When a-HfO2/a-In2O3 interface with a nearby oxygen vacancy (0.6 Å into the amorphous In2O3 from interface 1, total charge +2, reaction: H in the O vacancy + H on a nearby anion → the vacancy + H2) is calculated with HISS (remark: one path at one site in one model; the reactants have a lower arrangement; not checked against measurements), the barrier for the forward reaction is 0.87 eV and the reaction energy, ΔE is 0.55 eV. We ran HISS on an O vacancy near the interface of amorphous Al2O3 on amorphous SiO2 (1.2 Å into the amorphous Al2O3 from interface 1, total charge 0, reaction: the O vacancy + H2 → 2 H on its cations) (remark: one path at one site in one model; not checked against measurements) and found that its barrier for the forward reaction is 0.31 eV, its reverse energy barrier is 2.88 eV and its reaction energy, ΔE is -2.57 eV. When germanium dangling bond with two Ge neighbors and one O neighbor, near the interface between Ge(001) and GeO2 (0.9 Å into the Ge from interface 1, total charge 0, reaction: Ge• + H2O → Ge-OH + H) is calculated with RPBE (remark: one path at one site in one model; the released atom ends up bonded, not free; an end point may not be fully relaxed; more than one step, with one saddle converged; the path dips below its start; not checked against measurements), the barrier for the forward reaction is 1.52 eV. We ran r²SCAN on an O vacancy near the interface of amorphous HfO2 on amorphous In3GaZn2O8 (6.4 Å into the amorphous In3GaZn2O8 from interface 1, total charge +2, reaction: H in the O vacancy + H on a nearby anion → the vacancy + H2) (remark: one path at one site in one model; an end point may not be fully relaxed; the reactants have a lower arrangement; not checked against measurements) and found that its barrier for the forward reaction is 1.33 eV and its reaction energy, ΔE is 0.59 eV. When a regular Si-O bond near the interface of SiO2 on Si0.75Ge0.25(001) strained to Si (0.8 Å into the amorphous SiO2 from interface 1, total charge 0, reaction: Si-O + H2 → Si-H + H-O) is calculated with r2SCAN+rVV10 (remark: one path at one site in one model; not checked against measurements), the barrier for the forward reaction is 3.07 eV, the reverse energy barrier is 0.69 eV and the reaction energy, ΔE is 2.38 eV. When an O vacancy near the interface of SiO2 on the polar faces of 4H-SiC (0.4 Å into the amorphous SiO2 from interface 2, the C face, (000-1), of 4H-SiC against SiO2, total charge +1, reaction: among the atoms of Si-H-C, a step that breaks C-H and forms C-Si and O-H) is calculated with r²SCAN (remark: one path at one site in one model; a more direct path may be much lower; more than one step, with one saddle converged; not checked against measurements), the barrier for the forward reaction is 1.67 eV. When regular network Al-O bond near the interface of a-Al2O3 with an a-HfO2 overlayer (0.3 Å into the amorphous Al2O3 from interface 2, total charge 0, reaction: among the atoms of Al-O + H2, a step that breaks H-H and forms Hf-H, Hf-H and O-H) is calculated with RPBE (remark: one path at one site in one model; a more direct path may be much lower; not checked against measurements), the barrier for the forward reaction is 1.54 eV and the reverse energy barrier is 0.42 eV. When silicon dangling bond with two Si neighbors and one O neighbor, near the interface between Si(001) and Al2O3 (0.6 Å into the Si from interface 1, the upper (001) face of Si against Al2O3, total charge 0, reaction: Si-H + H′2 → Si-H′ + HH′) is calculated with r²SCAN (remark: one path at one site in one model; the same calculation in HSE06 missed its lab check), the barrier for the forward reaction is 2.09 eV, the reverse energy barrier is 2.09 eV and the reaction energy, ΔE is 0.00 eV.